PBE+D3 run on Li2H4O2BrCl (P21/m) finished: effective mass of electrons = 0.42 m_0
DFT-LDA run on α-tin monoxide (P4/nmm), freestanding sheet, number of layers: 1 finished: EA = 2.49 eV [measured: SnO (P4/nmm): electron affinity = 3.8 eV (printed film about 4 nm thick, UPS)]
PBE+rVV10L run on TiMoSi2, (100) film, about 8 Å thick (on the ordered crystal's own axes), with Ta for the outermost Ti finished: density of electronic states g(E) within roughly 0.2 eV on either side of the Fermi level = 0.599 states/eV per atom
HSE run on InGaMgO4 (R3m), (11-20) surface, 8.4 Å film finished: EA = 3.59 eV
r²SCAN run on TaScN2O (Cmmm) finished: density = 5.472 g/cm3, mean nearest-neighbour distance = 1.951 Å, lattice constant a = 5.511 Å, lattice parameter b = 10.55 Å, unit-cell parameter c = 5.637 Å, average distance d_avg from Ta to the 5 nearest atoms = 2.011 Å
DFT-LDA run on La3Si3Sb (P-6m2), Sn replacing Sb, 1-in-4 replacement finished: lattice constant a = 4.614 Å, unit-cell parameter c = 9.935 Å, ⟨d⟩ from the doped site to its 3 NNs = 2.613 Å, volume change per atom = -0.009 %
GGA-PBEsol run on CaF2-type cobalt disilicide, (110) surface plane, 3.8 Å thick finished: surface formation energy = 1.87 J/m2
RPBE run on Bi2AlGa (P3m1), (11-20) surface plane, 8.9 Å thick (remark: doubtful: it includes the strain energy of another functional's geometry) finished: surface formation energy = 0.19 J/m2